{"formula": "h-boron nitride", "case": "Be_B–C_N complex, at the measured lattice, charge +1, spin 1/2, about Cs symmetry, nucleus: B with 3 N at 1.44 to 1.46 Å, 1.46 Å from the atom with the most spin, mean of 2 alike, the higher in isotropic coupling's size of 2 such", "xc": "HSE06", "remark": "in a test radical the isotropic part was over 25% off the all-electron value", "isotropic component of the boron-11 hyperfine interaction [MHz]": -12.8, "¹¹B anisotropic hyperfine constant b (A∥ = a + 2b) [MHz]": 3.38}